Computed values

Within DD-PBE0 on HSE06 geometries, Mg on Al's site next to Zn on Al's site in wurtzite AlN (space group P63mc) (charge +1, spin 3/2, about C1 symmetry, nucleus: Mg with 4 N at 1.98 to 2.25 Å, part of the defect, 2.25 Å from the atom with the most spin) (remark: the ground state is unsure) is found to have a ²⁵Mg nuclear quadrupole coupling constant of 20.1 MHz and an integrated spin magnetization in the atom's Voronoi volume of 0.038 electrons.